DFT results

Calculations on S at the coincidence boundary between Mo (110) and 3C-SiC (111) terminated by Si (substituting on the most open Mo site, one solute atom per 0.84 nm², matched at 6:5 surface cells, rotated by 19.5°, SiC strained by 2.3% and 0.2%) with r2SCAN (remark: not checked against measurements; an idealized interface, with no sites tried inside the SiC) yield a segregation energy from a substitutional site in bulk Mo (negative if bound) of -1.50 eV. With r2SCAN, we obtain for tetragonal (P42/nmc) HfO2 with Si on 12.5% of the cation sites (stress-free, one quasi-random Hf28Si4O64 cell) (remark: the same calculation in r2SCAN+rVV10 missed its lab check; the monoclinic phase is strongly distorted; the tetragonal cell is distorted, and is tetragonal only on average) an energy relative to the monoclinic phase of 27.7 meV per formula unit. With r2SCAN on r2SCAN+rVV10 geometries, we obtain for a surface Co atom (bonded to 7 Si, and to C of the adsorbate; 0.4 Å below the adsorbate-free surface's top heavy atom) beside reacted EtCOOH (split into C3H5O (on Co and Si) and OH (on Si)) on bare CoSi2(111), ending in a Si-Co-Si trilayer (coverage 0.91 per nm²) (remark: other products may be lower) a Bader charge of Co (ground state) of -0.82 e and a Bader charge of Co (with the core hole, counting its charge) of -0.62 e. With LDA, we obtain for polar o-Hf0.5Zr0.5O2 with 6.25% of the cations replaced by Ce ((111) film at +2% biaxial strain, one quasi-random Hf15Zr15Ce2O64 cell, single domain, axis 1 the long one and 3 along the polarization as counted from fluorite) (remark: not checked against measurements) a piezoelectric constant e33 of -1.49 C/m², a piezoelectric constant e31 of -1.70 C/m², a piezoelectric constant e32 of -1.61 C/m², a piezoelectric constant e15 of -0.22 C/m² and a piezoelectric constant e24 of 0.78 C/m².